isolated neutral K–Ba atom pair, lowest of the calculated electronic states
functional: scalar-relativistic r²SCAN
energy of the next electron configuration found above the lowest at 1.1 Å separation: 0.82 eV
energy of the next electron configuration found above the lowest at 1.2 Å separation: 0.17 eV
energy of the next electron configuration found above the lowest at 1.3 Å separation: 0.05 eV
energy of the next electron configuration found above the lowest at 1.4 Å separation: 0.01 eV
energy of the next electron configuration found above the lowest at 1.5 Å separation: 0.32 eV
energy of the next electron configuration found above the lowest at 1.6 Å separation: 0.26 eV

isolated neutral Mg–Cs atom pair, lowest of the calculated electronic states
functional: scalar-relativistic r²SCAN
energy of the next electron configuration found above the lowest at 1.2 Å separation: 0.20 eV
energy of the next electron configuration found above the lowest at 1.3 Å separation: 0.40 eV
energy of the next electron configuration found above the lowest at 1.4 Å separation: 0.46 eV
energy of the next electron configuration found above the lowest at 1.5 Å separation: 0.45 eV
energy of the next electron configuration found above the lowest at 1.6 Å separation: 0.42 eV
energy of the next electron configuration found above the lowest at 1.8 Å separation: 0.37 eV

isolated neutral Cs–Hf atom pair, lowest of the calculated electronic states
functional: scalar-relativistic r²SCAN
energy of the next electron configuration found above the lowest at 1.3 Å separation: 0.04 eV
energy of the next electron configuration found above the lowest at 1.4 Å separation: 0.16 eV
energy of the next electron configuration found above the lowest at 1.5 Å separation: 0.04 eV
energy of the next electron configuration found above the lowest at 1.6 Å separation: 0.02 eV
energy of the next electron configuration found above the lowest at 1.8 Å separation: 0.41 eV
energy of the next electron configuration found above the lowest at 2 Å separation: 0.43 eV

isolated neutral Ti–Cd atom pair, lowest of the calculated electronic states
functional: scalar-relativistic r²SCAN
energy of the next electron configuration found above the lowest at 2.2 Å separation: 0.36 eV
energy of the next electron configuration found above the lowest at 2.4 Å separation: 0.23 eV
energy of the next electron configuration found above the lowest at 2.6 Å separation: 0.15 eV

isolated neutral Ge–Tc atom pair, lowest of the calculated electronic states
functional: scalar-relativistic r²SCAN
energy of the next electron configuration found above the lowest at 0.35 Å separation: 0.93 eV
energy of the next electron configuration found above the lowest at 0.4 Å separation: 0.54 eV
energy of the next electron configuration found above the lowest at 0.45 Å separation: 0.93 eV
energy of the next electron configuration found above the lowest at 0.5 Å separation: 0.81 eV
energy of the next electron configuration found above the lowest at 1.2 Å separation: 0.98 eV
energy of the next electron configuration found above the lowest at 1.4 Å separation: 0.10 eV

isolated neutral Ca–In atom pair, lowest of the calculated electronic states
functional: scalar-relativistic r²SCAN
energy of the next electron configuration found above the lowest at 1 Å separation: 0.53 eV
energy of the next electron configuration found above the lowest at 1.1 Å separation: 0.35 eV
energy of the next electron configuration found above the lowest at 1.2 Å separation: 0.11 eV
energy of the next electron configuration found above the lowest at 1.3 Å separation: 0.04 eV
energy of the next electron configuration found above the lowest at 1.4 Å separation: 0.06 eV
energy of the next electron configuration found above the lowest at 1.5 Å separation: 0.04 eV

an isolated pair of neutral Ne and Ba atoms, lowest electronic state found
functional: scalar-relativistic r²SCAN
energy of the next electron configuration found above the lowest at 1 Å separation: 0.04 eV
energy of the next electron configuration found above the lowest at 1.1 Å separation: 0.13 eV
energy of the next electron configuration found above the lowest at 1.2 Å separation: 0.28 eV
energy of the next electron configuration found above the lowest at 1.3 Å separation: 0.43 eV
energy of the next electron configuration found above the lowest at 1.4 Å separation: 0.54 eV
energy of the next electron configuration found above the lowest at 1.5 Å separation: 0.61 eV

an isolated pair of neutral Sr and Pd atoms, lowest electronic state found
functional: scalar-relativistic r²SCAN
energy of the next electron configuration found above the lowest at 0.8 Å separation: 0.51 eV
energy of the next electron configuration found above the lowest at 1.2 Å separation: 0.97 eV
energy of the next electron configuration found above the lowest at 1.3 Å separation: 0.94 eV
energy of the next electron configuration found above the lowest at 1.4 Å separation: 0.96 eV
energy of the next electron configuration found above the lowest at 1.5 Å separation: 0.97 eV
energy of the next electron configuration found above the lowest at 1.6 Å separation: 0.94 eV

an isolated pair of neutral Mo and Ag atoms, lowest electronic state found
functional: scalar-relativistic r²SCAN
energy of the next electron configuration found above the lowest at 0.8 Å separation: 0.01 eV
energy of the next electron configuration found above the lowest at 0.9 Å separation: 0.38 eV
energy of the next electron configuration found above the lowest at 1 Å separation: 0.20 eV
energy of the next electron configuration found above the lowest at 1.1 Å separation: 0.31 eV
energy of the next electron configuration found above the lowest at 1.2 Å separation: 0.03 eV
energy of the next electron configuration found above the lowest at 1.3 Å separation: 0.01 eV

an isolated pair of neutral C and Cr atoms, lowest electronic state found
functional: scalar-relativistic r²SCAN
energy of the next electron configuration found above the lowest at 1 Å separation: 0.71 eV
energy of the next electron configuration found above the lowest at 1.1 Å separation: 0.50 eV
energy of the next electron configuration found above the lowest at 1.2 Å separation: 0.39 eV
energy of the next electron configuration found above the lowest at 1.3 Å separation: 0.36 eV
energy of the next electron configuration found above the lowest at 1.4 Å separation: 0.37 eV

isolated neutral N–Ti atom pair, lowest of the calculated electronic states
functional: scalar-relativistic r²SCAN
energy of the next electron configuration found above the lowest at 1.2 Å separation: 0.94 eV
energy of the next electron configuration found above the lowest at 1.3 Å separation: 0.90 eV
energy of the next electron configuration found above the lowest at 1.4 Å separation: 0.78 eV

an isolated pair of neutral Ag and Lu atoms, lowest electronic state found
functional: scalar-relativistic r²SCAN
energy of the next electron configuration found above the lowest at 0.4 Å separation: 0.18 eV
energy of the next electron configuration found above the lowest at 0.45 Å separation: 0.05 eV
energy of the next electron configuration found above the lowest at 0.5 Å separation: 0.38 eV
energy of the next electron configuration found above the lowest at 0.6 Å separation: 0.29 eV
energy of the next electron configuration found above the lowest at 0.7 Å separation: 0.27 eV
energy of the next electron configuration found above the lowest at 0.8 Å separation: 0.52 eV

isolated neutral Ge–Xe atom pair, lowest of the calculated electronic states
functional: scalar-relativistic r²SCAN
energy of the next electron configuration found above the lowest at 0.3 Å separation: 0.05 eV
energy of the next electron configuration found above the lowest at 0.35 Å separation: 0.65 eV
energy of the next electron configuration found above the lowest at 0.4 Å separation: 0.62 eV
energy of the next electron configuration found above the lowest at 0.45 Å separation: 0.09 eV
energy of the next electron configuration found above the lowest at 0.6 Å separation: 0.45 eV
energy of the next electron configuration found above the lowest at 0.7 Å separation: 0.16 eV

isolated Sc⁰–Sc⁰ atom pair, lowest of the calculated electronic states
functional: scalar-relativistic r²SCAN
energy of the next electron configuration found above the lowest at 1.1 Å separation: 0.69 eV
energy of the next electron configuration found above the lowest at 1.2 Å separation: 0.39 eV
energy of the next electron configuration found above the lowest at 1.3 Å separation: 0.24 eV
energy of the next electron configuration found above the lowest at 1.4 Å separation: 0.15 eV
energy of the next electron configuration found above the lowest at 1.5 Å separation: 0.08 eV
energy of the next electron configuration found above the lowest at 1.6 Å separation: 0.10 eV

isolated neutral Li–Ru atom pair, lowest of the calculated electronic states
functional: scalar-relativistic r²SCAN
energy of the next electron configuration found above the lowest at 0.35 Å separation: 0.66 eV
energy of the next electron configuration found above the lowest at 0.4 Å separation: 0.10 eV
energy of the next electron configuration found above the lowest at 0.45 Å separation: 0.36 eV
energy of the next electron configuration found above the lowest at 0.5 Å separation: 0.75 eV
energy of the next electron configuration found above the lowest at 1.3 Å separation: 0.53 eV
energy of the next electron configuration found above the lowest at 1.4 Å separation: 0.11 eV